First-principles data

Compound  Symmetry  Case  Method  Remark  Result  experiment
tetragonal bismuth oxyselenide  I4/mmm, No. 139  -  HSE06@PBE  -  theoretical widest DOS gap near the Fermi level E_F 1.064 eV; theoretical energy of the lowest unoccupied state relative to the highest occupied state 1.064 eV  -
tetragonal GaNO4  I-4, No. 82  Sn-on-Ga substitution (Sn_Ga), 1 out of 4  HSE06@PBE  doubtful  theoretical widest DOS gap near the Fermi level E_F 2.627 eV  -
zinc-blende gallium nitride  F-43m, No. 216  neutral vacant N site (Va_N), 32-atom supercell  DFT (PBE)  -  theoretical widest DOS gap near the Fermi level E_F 2.353 eV; theoretical energy of the lowest unoccupied state relative to the highest occupied state 0.000 eV  undoped GaN (zincblende, F-43m): band gap 3.3 eV (0 K, direct)
Pb2TeO5  C2/c  neutral Te-on-Pb antisite, 32-atom cell  LAK  -  theoretical widest DOS gap near the Fermi level E_F 1.519 eV; theoretical energy of the lowest unoccupied state relative to the highest occupied state 1.519 eV  -